DFT results

* Cu2GaBSe4 (No. 82): DFT (r2SCAN) ΔE_f -0.37 eV/atom
* chalcopyrite ZnSnAs2(110) surface: r²SCAN+rVV10 γ_surf 0.80 J m-2